Simulation summary

Formula & Case & Theory & Ground-state Bader charge of Cu [e] & QTAIM charge of Cu in the presence of the core hole, including the hole's charge [e] \\
\hline
bare Cu(100) & surface Cu atom (bonded to 8 Cu, and to N of the adsorbate; 0.3 Å above the adsorbate-free surface's top heavy atom) beside intact adsorbed HfCp(NMe2)3, coverage 0.99 per nm² & r²SCAN on r²SCAN+rVV10 geometries & 0.03 & 0.50 \\